GaIn₃Sb₄ (010) surface (Cm), slab thickness = 11.6 Å | DFT-PBE | ionisation energy: 4.53 eV
HfGeSn4N8 (Pm) | DFT-PBEsol (remark: doubtful) | directional harmonic mean hole mass ⟨1/mh*⟩⁻¹: 1.483 m_0
In2PSb, (11-20) film, about 8 Å thick (on the ordered crystal's own axes) | DFT-PBE | a-axis lattice constant: 6.930 Å | length of lattice vector b: 7.587 Å | mean NN distance: 2.760 Å | separation of the outermost nuclei along the surface normal: 6.335 Å
Al₁₂Nb₃Ta (Pmmm), Zr_Nb (site 2 of 2), 1-in-6 replacement | DFT-PBE | electronic density of states near the Fermi level (within about 0.4 eV): 0.201 states/eV per atom
In2Ga2AlP5 (Imm2), (010) surface, 6.0 Å film | hybrid DFT (HSE06) | calculated bandgap: 0.83 eV
BiCdS₂Br (100) surface (C2/m), slab thickness = 6.6 Å | DFT (r2SCAN) | specific surface energy: 0.45 J m-2
Si₃N₄ (silicon nitride), (0001)-oriented film, about 7 Å thick, with antimony in place of the outermost nitrogen | HSE06@PBE | calculated direct band gap: 2.395 eV
Hg₂SeTe (112̄0) surface (P3m1), slab thickness = 6.9 Å | DFT-PBE | specific surface energy: 0.08 J m-2
Sn₂Ni₃CoV₂ (Pn3̄m) | WC | electronic density of states near the Fermi level (within about 0.4 eV): 1.235 states/eV per atom | DOS spin polarization near EF: 22.61 % | largest atomic spin magnetic moment: 0.792 μ_B
Ag₃Pd (112̄0) surface (P6̄m2), slab thickness = 5.6 Å | DFT-PBEsol | electronic density of states near the Fermi level (within about 0.2 eV): 0.463 states/eV per atom
PdAg₂O₂ (010) surface (Immm), slab thickness = 6.8 Å | DFT (r2SCAN) | work function: 4.95 eV
Ti₂CGe MAX phase (P6₃/mmc), neutral v_Ge, 32-atom host supercell | DFT (r2SCAN) | average outward breathing displacement of the defect's nearest neighbours: -0.007 Å | largest atomic shift in the host crystal: 0.066 Å